Compound	System	Theory	Remark	Result
low-density amorphous structure of InGaZnO4 at 5.53 grams per cubic centimetre	O atom (bonded to 2 Ga; 3.48 Å from the defect) at interstitial H (charge -1; as H on metal; nearest metals Zn at 1.6 Å, Zn at 1.7 Å, In at 3.2 Å, In at 3.4 Å and Zn at 3.4 Å)	r2SCAN	not checked against measurements; a learned potential made the glass; usually not the lowest form at this charge; without the cell's charged background, about 0.2 eV higher per unit of positive charge; with the core hole its sign may differ	initial-state O 1s core-level shift (CLS) from the mean O binding energy in the defect-free film -0.76 eV; O 1s binding energy shift in the initial-state approximation, relative to the same atom without the defect -0.02 eV
a-SiO2 slab with 4.1 surface OH per nm²	reaction O-H* + Ru(EtCp)2 → O-Ru(EtCp)* + EtCpH (Ru(EtCp)2 = bis(ethylcyclopentadienyl)ruthenium) at a full inhibitor layer of methanesulfonic acid (bound by MeSO3H + OH* → CH3SO3* + H2O; 3.4 per nm²), less one molecule per cell,, slab cell with a surface area of 1.45 nm²	rev-vdW-DF2//r2SCAN+rVV10	not checked against measurements; from a constrained structure, not a true saddle; one patch of a glass that a learned potential made; the slab has a lower form	energy of the transition state with respect to the separated reactants 2.10 eV; barrier height measured from the adsorbed state 2.89 eV